crystal, symmetry, system, functional, remark, result
bare (010)-oriented β-Ga₂O₃ surface, -, "O atom (bonded to Mo) of intact adsorbed MoO2Cl2, coverage 0.73 per nm²", r²SCAN ΔSCF on r²SCAN+rVV10 geometries, "its lab check passed, but had no case like this; the surface is metastable, as it has a lower form; at best metastable, as a reacted form is lower", initial-state part of the O 1s shift (relative to the substrate's own line) 1.25 eV
Cl-modified Si(100) (8.5 Cl atoms/nm² added to the clean p(2×2) buckled-dimer surface), -, "recoil ejection of Cl from the surface, kick along the outward normal to the Cl atom, which has 1 Cl-Si bond to the surface and is outermost, 1.18 nm² cell at 0 K", r²SCAN molecular dynamics, "this method missed its lab check on differences between elements' cohesive energies; may be off, as the trajectory didn't conserve energy well; from the kinematics of one elastic head-on hit from behind, so not a sputtering threshold", minimum He ion energy to give the threshold recoil 11.8 eV; minimum Ne ion energy to give the threshold recoil 4.66 eV; minimum Ar ion energy to give the threshold recoil 4.32 eV; minimum Kr ion energy to give the threshold recoil 5.15 eV; minimum Xe ion energy to give the threshold recoil 6.43 eV; minimum electron energy to give the threshold recoil 65.4 keV
ZB GaAs, -, "point defect Niᵢ, neutral", r²SCAN + T-matrix, not checked against measurements, "lowest resonant phonon-scattering frequency (sharp or broad, from the scattering phase shifts) 1.7 THz"
excess Au atom in non-crystalline La₂O₃, -, "charge 0, mean over cells' lowest sites", PBEsol on r²SCAN geometries, not checked against measurements; a learned potential made the glass; charge or spin leaves the guest in some cells; the glass settled further in some cells; this method may prefer other sites, solution energy (against bulk Au) 2.03 eV; solution energy (against a free Au atom) -1.70 eV
the reaction CH3OH* → CH3* + OH* on Ru(10-15) precovered with 8.9 O per nm², -, 1.35 nm² cell, rev-vdW-DF2, this method missed its lab check on clean surfaces' barriers; the search may have missed a lower arrangement of the layer, "activation barrier from the adsorbed reactant 1.78 eV; energy of the transition state relative to the gas-phase reactant 0.67 eV; energy of the transition state less that on the clean surface, both relative to the gas 0.51 eV"
uncovered (111) face of iridium, -, "N atom (in C4H12N2Ti; bonded to 2 C and Ti) of the adsorbed product of the step Ti(NMe2)3* → Ti(NMe2)2* + NMe2* (earlier: Ti(NMe2)4 dissociates at its bond to NMe2), coverage 0.98 per nm²", r²SCAN on r²SCAN+rVV10 geometries, the product may have lower forms, "Bader charge of N (ground state) -1.26 e; Bader charge of N (with the core hole, counting its charge) -1.19 e; adsorbate's gain of Bader electrons with the core hole (which overstates the charge transfer) 0.79"
ZrB₂, P6/mmm, "vacancy-mediated migration of Na, on Zr's site, paired with a vacancy of Zr", RPBE on r²SCAN geometries, "not checked against measurements; may not be converged with the cell's size; a lower, disordered structure isn't counted", solute-vacancy binding energy (positive if they attract) -0.44 eV
wurtzite GaN, -, "Al_Ga-Cd_Ga, charge 0, spin 1/2, about Cs symmetry, nucleus: Ga with 4 N at 1.94 to 1.95 Å, 1.95 Å from the atom with the most spin", DD-PBE0 on HSE06 geometries, the isotropic part lacks core polarization, isotropic ⁶⁹Ga hyperfine coupling a -79.8 MHz; axial ⁶⁹Ga hyperfine coupling b (A∥ = a + 2b) 1.76 MHz
H-terminated Ge(100)-(2×1) (one H per dimer atom), -, "gain peak (mostly the antisymmetric C-H stretch of CH3 bonded to N; the lower in wavenumber of 2 such) in the infrared difference spectrum (after less before, reacting groups only, field normal to the surface, 20 cm-1 line width) of the step Ge-H* + SiMe3(NMe2) → Ge-NMe2* + SiHMe3, 1.3 nm² cell", r²SCAN+rVV10, not checked against measurements; the product may have lower forms, "infrared intensity gained (per cell, as that of one line of the same height) 9.1 km/mol"
BN, F4̄3m, "point defect Fe_B, net spin 0 μB at charge +1 and 1 μB at charge 0, in a metastable form at charge 0", HISS, a lower electronic state was found, mass-weighted displacement ΔQ between the charge states (+1/0) 0.88 amu^½ Å; largest displacement of an atom between the charge states (+1/0) 0.10 Å
a-GaZnO (Ga:Zn = 1:1), -, "Ga atom (bonded to 4 O; 3.14 Å from the defect) at interstitial H (charge -1; as H on metal; nearest metals Zn at 1.7 Å, Zn at 1.8 Å, Ga at 3.0 Å, Ga at 3.1 Å and Ga at 3.1 Å)", r²SCAN, "such values missed their lab check; a learned potential made the glass; usually not the lowest form at this charge; the sign means little, as η is near 1", quadrupole coupling C_Q of ⁷¹Ga -18.8 MHz; field-gradient asymmetry η 0.91
ScBr₃ + CH₃SH → Sc(CH₃S)Br₂ + HBr (gas-phase protonolysis), -, -, collision-limit rate theory on ωB97M-V//ωB97X-D3(BJ), "this method missed its lab check on rates; no saddle was found, and the real rate may be far lower", "log10 of an upper bound on the rate constant in cm³ molecule⁻¹ s⁻¹ (100 °C, high-pressure limit) -20.3; log10 of an upper bound on the rate constant in cm³ molecule⁻¹ s⁻¹ (200 °C, high-pressure limit) -18.1; log10 of an upper bound on the rate constant in cm³ molecule⁻¹ s⁻¹ (300 °C, high-pressure limit) -16.6; log10 of an upper bound on the rate constant in cm³ molecule⁻¹ s⁻¹ (400 °C, high-pressure limit) -15.6"
pristine Cu₂O (111) facet, -, "C atom (in C11H19O2; bonded to O and 2 C; one of 2 alike) of reacted 2,2,6,6-tetramethyl-3,5-heptanedione (enol) (split into C11H19O2 (on Cu) and H (on O)), coverage 0.81 per nm²", PBEsol ΔSCF on r²SCAN+rVV10 geometries, "its lab check passed, but had no case like this; another termination may be more stable; the surface is metastable, as it has a lower form; includes a rearrangement of the slab; other products may be lower; less sure, as electrons probably drifted into a level that the hole pulls down", "core-level C 1s binding energy (from the vacuum level of the adsorbate-free surface, calibrated to one measured line) 291.57 eV"
gas-phase ligand exchange MoCp2Cl2 + AlH3 → MoHCpCl2 + AlH2Cp, -, -, PW6B95-D3(BJ)//ωB97X-D3(BJ), not checked against measurements; a lower saddle may exist, "transition-state enthalpy at 298 K (relative to the separated reactants, triplet path, step 2 of 2) 2.2 kJ/mol"
a-InGaO (In:Ga = 2:1), -, "O atom (bonded to 4 In; 3.54 Å from the defect) at interstitial H (charge -1; as H on metal; nearest metals In at 1.8 Å, In at 2.0 Å, In at 2.1 Å, Ga at 3.2 Å and In at 3.5 Å)", LAK on r²SCAN geometries, such values missed their lab check; a learned potential made the glass; usually not the lowest form at this charge, quadrupole coupling C_Q of ¹⁷O 1.54 MHz
bare Mo(110), -, "band of the bend of CH bonded to two C and Co (the 6th highest in wavenumber of 6 such; 5 modes per cell) at the reacting site after the step CoCp(CO)2 → Co(C5H5)(CO)* + CO*, 1.1 nm² cell", PBEsol, such values missed their lab check in r2SCAN+rVV10; the product may have lower forms, harmonic wavenumber (intensity-weighted mean) 793 cm-1
non-crystalline Si₃N₄ with surface concentrations [NH₂] = 4.3 nm⁻² and [NH] = 4.3 nm⁻², -, "etch step (*N)2(*NH)Si(NH2) + HF(g) + HF(g) → (*N)(*NH)SiF(NH2) + *NH + HF(g) (HF breaking the Si-N back bond (to *N), with a second HF as the proton's relay), at the Si that starts bonded to N at 1.71, N at 1.71, N at 1.81 and N at 1.85 Å, whose 1.81 Å bond breaks, 1.16 nm² cell", transition-state theory on r²SCAN+rVV10, "this method missed its lab check on barriers; a higher saddle may lie on the way; a proton is already shared or passed in the adsorbed state; its edge-sharing tetrahedra may be unusually reactive; one patch of a glass that a learned potential made; one site of one small amorphous model; the surface is metastable, as it has a lower form", "log10 of the rate constant of crossing the barrier in s⁻¹ (from the adsorbed state, 25 °C) -15.6; log10 of the rate constant of crossing the barrier in s⁻¹ (from the adsorbed state, 250 °C) -3.5; log10 of the rate constant of crossing the barrier in s⁻¹ (from the adsorbed state, 600 °C) 2.9"
Pd diffusion along the Σ5 (310)[001] symmetric tilt grain boundary in fcc Cu, -, -, PBEsol, the same calculation in r2SCAN missed its lab check, energy of the substitutional Pd above the most stable state of Pd there 0.00 eV; energy of the pair of substitutional Pd and a vacancy on Cu sites above the most stable state of Pd there 0.76 eV; energy of the Pd interstitial or interstitialcy above the most stable state of Pd there 0.28 eV
single Ru adatom on bare rutile TiO2(110), -, -, rev-vdW-DF2, "the same calculation in r2SCAN+rVV10 missed its lab check on metal adatoms; the adatom is metastable, as it's lower once it enters or rearranges the surface; depends on the slab's thickness", adsorption energy from the free atom (negative if bound) -3.085 eV
bixbyite Y₂O₃, -, "Ge_Y-Oᵢ, charge +1, C1 symmetry, local vibrational mode: the only one found about its light atoms, mainly a stretch of O-O", r²SCAN, -, share of the mode's kinetic energy (on an O 1.47 Å from the defect's O) 0.53; share of the mode's kinetic energy (on the defect's O) 0.46; angle of the motion from a ⟨110⟩ direction (for the defect's O) 7 degrees
pristine RuAl (110) facet, -, "C atom (bonded to H, 2 C and Ru; C-C 1.50 to 1.51 Å, C-Ru 2.14 Å) of intact adsorbed RuCp2, coverage 1.00 per nm²", r²SCAN ΔSCF on r²SCAN+rVV10 geometries, "its lab check passed, but had no case like this; partly dissociated, with a bond stretched by over 18%; at best metastable, as a reacted form is lower", "core-level C 1s binding energy (from the Fermi level, calibrated to one measured line) 283.85 eV"
AlF(ads) on Rh(100), -, 1.16 nm² cell, RPBE//rev-vdW-DF2, not checked against measurements, mean adsorption energy per adsorbate (negative if bound) (0.9 per nm²) -3.22 eV; mean adsorption energy per adsorbate (negative if bound) (3.4 per nm²) -3.38 eV; mean adsorption energy per adsorbate (negative if bound) (6.9 per nm²) -3.37 eV; mean adsorption energy per adsorbate (negative if bound) (8.6 per nm²) -3.35 eV; mean adsorption energy per adsorbate (negative if bound) (10.3 per nm²) -3.31 eV; mean adsorption energy per adsorbate (negative if bound) (11.2 per nm²) -3.23 eV
non-crystalline SiO₂ with Si-CH₃ groups at 4.1 per nm², -, "one impact of a neutral 25 eV H atom, incident along the normal, on a line that passes 0.98 Å from H 1.2 Å above the top and 1.54 Å from H 1.4 Å above the top, slab at 0 K", r²SCAN molecular dynamics, "one trajectory, not a mean; a learned potential made the glass", closest approach of the projectile to any C atom 1.65 Å; closest approach of the projectile to any H atom 0.99 Å; closest approach of the projectile to any O atom 0.81 Å; closest approach of the projectile to any Si atom 0.97 Å; greatest recoil energy of any of the slab's O atoms 0.38 eV; greatest recoil energy of any of the slab's Si atoms 0.42 eV
"attack of the HO₂⁻ anion on the Si-N bond of the silicon nitride model cluster Si(NHSiH₃)₃-NH₂ in aqueous solution, cleaving it with the O-O bond of the anion preserved", -, "3 further explicit waters, etchant at 1 mol/L, associative path", ωB97M-V/SMD//B3LYP-D4, this method missed its lab check, electronic energy of the first transition state relative to the separated reactants (Si-O forms) -29.3 kJ/mol; electronic energy of the first intermediate relative to the separated reactants (adduct) -53.2 kJ/mol; electronic energy of the second transition state relative to the separated reactants (H transfer) -27.2 kJ/mol; electronic energy of the third transition state relative to the separated reactants (Si-N breaks) -50.1 kJ/mol